Simulation summary

compound; symmetry; system; method; result
NiSi2; P4/mmm; -; DFT-r2SCAN; theoretical VBM–CBM gap 0.00 eV
CaHfV2O8; I-4m2; -; DFT-PBEsol; "long-wavelength index of refraction (isotropic average) 2.162; linear birefringence (e-ray index minus o-ray index) 0.224"
Pt6SnPb5; R32; -; DFT-PBEsol; lowest zone-center optical phonon frequency (negative if imaginary) 53.04 cm^-1
Hf2ScN; P63/mmc; +2.4% [11-20] uniaxial strain, lateral dimensions fixed; DFT-PBEsol; lowest zone-center optical phonon frequency (negative if imaginary) 36.20 cm^-1